Formula & Space group & System & Method & Remark & Result \\
\hline
CdK2GeO4 & No. 82 & - & MACE-MPA-0 (machine-learned potential) & - & C44 27.50 GPa; Poisson's ratio νH in the Hill approximation 0.354; polycrystalline longitudinal elastic wave velocity vl 4.194 km s⁻¹; transverse sound velocity vt of the polycrystalline aggregate 1.992 km s⁻¹; θD from elastic constants 255.7 K \\
MnSrNa2P2O8 & No. 164 & - & SevenNet-l3i5 (machine-learned potential) & - & C44 21.37 GPa; Poisson's ratio νH in the Hill approximation 0.367; polycrystalline longitudinal elastic wave velocity vl 5.469 km s⁻¹; transverse sound velocity vt of the polycrystalline aggregate 2.507 km s⁻¹; θD from elastic constants 361.0 K \\
PbRuNbLi & No. 216 & - & r²SCAN & - & C44 64.82 GPa; Poisson's ratio νH in the Hill approximation 0.340; polycrystalline longitudinal elastic wave velocity vl 4.649 km s⁻¹; transverse sound velocity vt of the polycrystalline aggregate 2.291 km s⁻¹; θD from elastic constants 301.9 K \\
InCd2CuSe4 & No. 121 & - & GGA-PBEsol & - & C44 26.13 GPa; Poisson's ratio νH in the Hill approximation 0.354; polycrystalline longitudinal elastic wave velocity vl 3.779 km s⁻¹; transverse sound velocity vt of the polycrystalline aggregate 1.795 km s⁻¹; θD from elastic constants 202.6 K \\
InGdSe2 & No. 166 & - & GGA-PBEsol & - & C44 28.59 GPa; maximum local spin moment 6.768 μB; Poisson's ratio νH in the Hill approximation 0.256; polycrystalline longitudinal elastic wave velocity vl 3.355 km s⁻¹; transverse sound velocity vt of the polycrystalline aggregate 1.922 km s⁻¹; θD from elastic constants 210.2 K \\
ordered MoS1.75Te0.25 & No. 156 & - & rVV10 & - & C44 13.76 GPa; Poisson's ratio νH in the Hill approximation 0.242 \\
Al2Sc3Y3N8 & No. 160 & - & GGA-PBEsol & - & C44 127.5 GPa; Poisson's ratio νH in the Hill approximation 0.242; polycrystalline longitudinal elastic wave velocity vl 8.448 km s⁻¹; transverse sound velocity vt of the polycrystalline aggregate 4.926 km s⁻¹; θD from elastic constants 718.4 K \\
Hf5ZrSe3 & R3 & - & MACE-MPA-0 (machine-learned potential) & - & C44 73.99 GPa; Poisson's ratio νH in the Hill approximation 0.277; polycrystalline longitudinal elastic wave velocity vl 4.428 km s⁻¹; transverse sound velocity vt of the polycrystalline aggregate 2.459 km s⁻¹; θD from elastic constants 295.8 K \\
VZr4C4 & No. 87 & - & PET-OMat-S (machine-learned potential) & - & C44 101.8 GPa; Poisson's ratio νH in the Hill approximation 0.221; polycrystalline longitudinal elastic wave velocity vl 7.279 km s⁻¹; transverse sound velocity vt of the polycrystalline aggregate 4.354 km s⁻¹; θD from elastic constants 601.1 K \\
AlGa7P4As4 & No. 160 & - & SevenNet-l3i5 (machine-learned potential) & - & C44 30.16 GPa; Poisson's ratio νH in the Hill approximation 0.276; empirical Vickers hardness estimate 5.191 GPa; polycrystalline longitudinal elastic wave velocity vl 5.029 km s⁻¹; transverse sound velocity vt of the polycrystalline aggregate 2.795 km s⁻¹; θD from elastic constants 330.1 K \\
NiCu4Ag4 & I4/mmm & - & PET-OMat-S (machine-learned potential) & - & C44 58.55 GPa; Poisson's ratio νH in the Hill approximation 0.380; polycrystalline longitudinal elastic wave velocity vl 4.062 km s⁻¹; transverse sound velocity vt of the polycrystalline aggregate 1.785 km s⁻¹; θD from elastic constants 246.8 K \\
rhombohedral HoOF & - & - & SevenNet-0 (machine-learned potential) & - & C44 68.03 GPa; Poisson's ratio νH in the Hill approximation 0.298; polycrystalline longitudinal elastic wave velocity vl 5.015 km s⁻¹; transverse sound velocity vt of the polycrystalline aggregate 2.690 km s⁻¹; θD from elastic constants 378.5 K \\
Rh5VNb4 & No. 123 & - & PET-OMat-S (machine-learned potential) & - & C44 102.2 GPa; Poisson's ratio νH in the Hill approximation 0.341; polycrystalline longitudinal elastic wave velocity vl 5.568 km s⁻¹; transverse sound velocity vt of the polycrystalline aggregate 2.734 km s⁻¹; θD from elastic constants 366.2 K \\
Ga3In5P4As4 & No. 160 & - & PET-MAD-S 1.6 (machine-learned potential) & - & C44 28.95 GPa; Poisson's ratio νH in the Hill approximation 0.279; empirical Vickers hardness estimate 4.898 GPa; polycrystalline longitudinal elastic wave velocity vl 4.593 km s⁻¹; transverse sound velocity vt of the polycrystalline aggregate 2.544 km s⁻¹; θD from elastic constants 288.6 K \\
AlGeS3 & No. 162 & in the InGeS3 lattice & PET-OMAD-S+D3(BJ) (machine-learned potential) & doubtful: a control may not isolate what it is meant to, or may not be quite as described & C44 4.36 GPa \\
Al3CuNi2 & No. 156 & - & EAM (force field) & doubtful: it relaxed to a cell whose proportions differ from the given one's by over 8% & C44 28.70 GPa; Poisson's ratio νH in the Hill approximation 0.329; polycrystalline longitudinal elastic wave velocity vl 4.711 km s⁻¹; transverse sound velocity vt of the polycrystalline aggregate 2.379 km s⁻¹; θD from elastic constants 329.3 K \\
BiPt4Ag4 & No. 139 & - & PET-OMat-S (machine-learned potential) & - & C44 36.27 GPa; Poisson's ratio νH in the Hill approximation 0.385; polycrystalline longitudinal elastic wave velocity vl 3.347 km s⁻¹; transverse sound velocity vt of the polycrystalline aggregate 1.446 km s⁻¹; θD from elastic constants 186.8 K \\
GePtO4 & No. 109 & - & MACE-MPA-0 (machine-learned potential) & - & C44 90.58 GPa; Poisson's ratio νH in the Hill approximation 0.334; polycrystalline longitudinal elastic wave velocity vl 5.574 km s⁻¹; transverse sound velocity vt of the polycrystalline aggregate 2.786 km s⁻¹; θD from elastic constants 423.4 K \\
Zn7Mn & No. 166 & - & SevenNet-0 (machine-learned potential) & - & C44 8.88 GPa; Poisson's ratio νH in the Hill approximation 0.454; polycrystalline longitudinal elastic wave velocity vl 3.071 km s⁻¹; transverse sound velocity vt of the polycrystalline aggregate 0.890 km s⁻¹; θD from elastic constants 124.2 K \\
ZrPt6Ag & P4/mmm & - & PET-OMat-S (machine-learned potential) & - & C44 98.69 GPa; Poisson's ratio νH in the Hill approximation 0.341; polycrystalline longitudinal elastic wave velocity vl 4.131 km s⁻¹; transverse sound velocity vt of the polycrystalline aggregate 2.029 km s⁻¹; θD from elastic constants 267.7 K \\
La2In2Ge2O & I4/mmm & on the lattice of La2Y2Ge2O & SevenNet-0 (machine-learned potential) & - & C44 17.63 GPa; Poisson's ratio νH in the Hill approximation 0.297; polycrystalline longitudinal elastic wave velocity vl 3.549 km s⁻¹; transverse sound velocity vt of the polycrystalline aggregate 1.906 km s⁻¹; θD from elastic constants 217.5 K \\
GaNiZr4N2 & No. 187 & - & PET-OMat-S (machine-learned potential) & - & C44 73.30 GPa; Poisson's ratio νH in the Hill approximation 0.291; polycrystalline longitudinal elastic wave velocity vl 5.879 km s⁻¹; transverse sound velocity vt of the polycrystalline aggregate 3.189 km s⁻¹; θD from elastic constants 424.3 K \\
BiLuO3 & No. 161 & - & GGA-PBEsol & - & C44 37.31 GPa; Poisson's ratio νH in the Hill approximation 0.340; polycrystalline longitudinal elastic wave velocity vl 3.779 km s⁻¹; transverse sound velocity vt of the polycrystalline aggregate 1.859 km s⁻¹; θD from elastic constants 252.8 K \\
Y2Pb & P4/nmm & on the lattice of Y2Sb & PET-MAD-S 1.6 (machine-learned potential) & - & C44 29.56 GPa; Poisson's ratio νH in the Hill approximation 0.273; polycrystalline longitudinal elastic wave velocity vl 3.883 km s⁻¹; transverse sound velocity vt of the polycrystalline aggregate 2.171 km s⁻¹; θD from elastic constants 235.5 K \\